Calculated properties

CH₃C(C)NC on Al/Co-terminated CoAl(110) in the presence of preadsorbed iodine (2.2 × 10¹⁴ atoms/cm²), slab area 0.91 × 10⁻¹⁴ cm² per cell
functional: rev-vdW-DF2
shortest bond from adsorbate C to surface Co: 1.85 Å
shortest bond from adsorbate C to surface Al: 2.29 Å
longest C-N bond length within the adsorbate: 1.38 Å
longest C-C bond length within the adsorbate: 1.49 Å
C-H bond length within the adsorbate: 1.10 Å

CF2 adsorbed on Co(0001), with a full layer of H in fcc hollows, coverage 1.19 per nm², intact
functional: r²SCAN+rVV10
remark: at best metastable, as a reacted form is lower in r2SCAN+rVV10
shortest bond from adsorbate C to surface Co: 1.92 Å
largest change in C-F bond length on adsorption: 0.058 Å

CH₃ adsorbed on the Co/Si-terminated (100) surface of CoSi precovered with Co at 20.5 nm⁻², slab area 1.17 × 10⁻¹⁴ cm² per cell
functional: rev-vdW-DF2
shortest bond from adsorbate C to surface Co: 2.02 Å
longest C-H bond length within the adsorbate: 1.13 Å